free-standing (110)-oriented film of polar orthorhombic HfO$_2$ (Pmn21, 5 cation layers thick), O exchanged for NH on both surfaces at 2 per 47 Å² each, indexed to lattice parameters 3.4, 5.1 and 3.8 Å | r2SCAN+rVV10 (remark: not checked against measurements) | surface stress along the 7.23 Å cell edge (tensile positive): 3.84 N/m | surface stress perpendicular to the 7.23 Å cell edge (tensile positive): 3.49 N/m | magnitude of the surface stress f$_{xy}$ (x along the 7.23 Å cell edge): 0.32 N/m